{"compound": "Fe3Co5", "space_group": "P3m1", "method": "SCAN", "N(E) within ~0.4 eV of E_F [states/eV per atom]": 0.870, "spin polarization near the Fermi level [%]": -69.77, "max. atomic spin moment m_s [μB]": 2.765}
{"compound": "LaMoO4", "space_group": "C2/c", "method": "DFT (LDA)", "N(E) within ~0.4 eV of E_F [states/eV per atom]": 0.613, "max. atomic spin moment m_s [μB]": 0.000}
{"compound": "Mg12PdIn3", "space_group": "P4/mmm", "method": "DFT (r2SCAN)", "N(E) within ~0.4 eV of E_F [states/eV per atom]": 0.363}
{"compound": "CaY2AlO", "space_group": "P4/mmm", "system": "neutral vacancy on the oxygen sublattice, 30-atom simulation cell", "method": "optPBE-vdW", "N(E) within ~0.4 eV of E_F [states/eV per atom]": 0.539}
{"compound": "SrPt2Si", "space_group": "P3212", "system": "lanthanum incorporated on the strontium sublattice, 1 of 9 replaced", "method": "DFT (r2SCAN)", "N(E) within ~0.4 eV of E_F [states/eV per atom]": 0.371}
{"compound": "Sc3HfAl8", "space_group": "R3m", "system": "magnesium incorporated on the scandium sublattice (next to 12 Al, 1 Hf and 3 Sc), 1 of 12 replaced", "method": "HSEsol", "N(E) within ~0.4 eV of E_F [states/eV per atom]": 0.382}
{"compound": "Ca3Pt4Ga4", "space_group": "I-42m", "method": "r2SCAN+SOC", "N(E) within ~0.4 eV of E_F [states/eV per atom]": 0.320}
{"compound": "Zr3ZnO", "space_group": "Cmcm", "method": "AM05", "N(E) within ~0.4 eV of E_F [states/eV per atom]": 0.709}